Computed values

* tetragonal MgPt5Al2 (I4/mmm), (1 0 0) surface plane, 6.0 Å thick: HSE12 (remark: doubtful) density of electronic states g(E) within roughly 0.2 eV on either side of the Fermi level 0.317 states/eV per atom